Formula & System & Theory & Remark & 2D density of Hf(film)···Ti(electrode) close contacts [per nm²] & min. contact length (film Hf to electrode Ti) [Å] & ⟨d⟩ of Hf(film)–Ti(electrode) contacts [Å] & 2D density of Zr(film)···Ti(electrode) close contacts [per nm²] & min. contact length (film Zr to electrode Ti) [Å] & ⟨d⟩ of Zr(film)–Ti(electrode) contacts [Å] \\
\hline
a shorted capacitor of polar (Pca21) Hf0.5Zr0.5O2 (001) between Ti-ended TiN(111) electrodes & 8 cation planes thick, ordered alloy, rock-salt TiN strained to fit the film, abrupt single-domain model, polarization counted from cubic fluorite, with 1/2 O removed and 1/2 F added for each outermost cation at its top interface, polarized away from the top interface, at the interface that the polarization points away from & r²SCAN+rVV10 & not checked against measurements; the film became distorted at an interface & 13.9 & 2.96 & 3.47 & 11.4 & 2.98 & 3.42 \\